Simulation summary

formula  space group  case  functional  remark  result
Zr3O3N2  Cm  at 300 K  DFT (r2SCAN)  -  lattice thermal conductivity 11 W/(m K); isotopically pure lattice thermal conductivity 11 W/(m K); lattice thermal conductivity in 100 nm grains 6.2 W/(m K); lattice thermal diffusivity 5.0 mm²/s; isochoric heat capacity 2.18 MJ/(m³ K); heat capacity weighted anharmonic linewidth percent of frequency 1.9
Al2WO6  P-31m  at 600 K  DFT (r2SCAN)  -  lattice thermal conductivity 9.7 W/(m K); isotopically pure lattice thermal conductivity 9.7 W/(m K); lattice thermal conductivity in 100 nm grains 7.3 W/(m K); lattice thermal diffusivity 2.4 mm²/s; isochoric heat capacity 3.98 MJ/(m³ K); heat capacity weighted anharmonic linewidth percent of frequency 2.1
Mn2CrO4 (manganese chromium oxide)  C2/c, monoclinic  at 300 K  r2SCAN+U  -  lattice thermal conductivity 18 W/(m K); isotopically pure lattice thermal conductivity 18 W/(m K); lattice thermal conductivity in 100 nm grains 9.3 W/(m K); lattice thermal diffusivity 6.2 mm²/s; isochoric heat capacity 2.86 MJ/(m³ K); heat capacity weighted anharmonic linewidth percent of frequency 1.1
Ba2WMoO8 (barium tungsten molybdenum oxide)  I-4, tetragonal  at 300 K  DFT (r2SCAN)  -  lattice thermal conductivity (a) 2.3 W/(m K); lattice thermal conductivity (b) 2.3 W/(m K); lattice thermal conductivity (c) 2.0 W/(m K)
titanium silicon carbide  P63/mmc, hexagonal  at 600 K  DFT (r2SCAN)  metallic, and in good metals electrons carry most of the heat; by r2SCAN, their part is 39 W/(m K) at 300 K; the lattice part leaves out scattering by electrons, so may be too high  lattice thermal conductivity 8.9 W/(m K); isotopically pure lattice thermal conductivity 9.1 W/(m K); lattice thermal conductivity in 100 nm grains 6.2 W/(m K); lattice thermal diffusivity 2.8 mm²/s; isochoric heat capacity 3.17 MJ/(m³ K); heat capacity weighted anharmonic linewidth percent of frequency 2.5
BaCa4Co2N4 (barium calcium cobalt nitride)  P4/ncc, tetragonal  at 300 K  DFT (r2SCAN)  -  lattice thermal conductivity 4.0 W/(m K); isotopically pure lattice thermal conductivity 4.1 W/(m K); lattice thermal conductivity in 100 nm grains 2.7 W/(m K); lattice thermal diffusivity 2.2 mm²/s; isochoric heat capacity 1.85 MJ/(m³ K); heat capacity weighted anharmonic linewidth percent of frequency 1.5
manganese titanate  R3c, rhombohedral  at 600 K  r2SCAN+U  -  lattice thermal conductivity (a) 4.0 W/(m K); lattice thermal conductivity (b) 4.0 W/(m K); lattice thermal conductivity (c) 3.8 W/(m K)
Ba7Pd(BO3)6  R-3  at 300 K  DFT (r2SCAN)  -  lattice thermal conductivity (a) 1.3 W/(m K); lattice thermal conductivity (b) 1.3 W/(m K); lattice thermal conductivity (c) 1.5 W/(m K)